## Ta solute at the bcc Mo Σ7 (321)[1̄11] STGB, 1.08 solute atoms/nm²
RPBE results
remark: the same calculation in r2SCAN missed its lab check
lowest segregation energy E_seg,min with respect to the most stable solute site in bulk Mo (negative if bound): -0.16 eV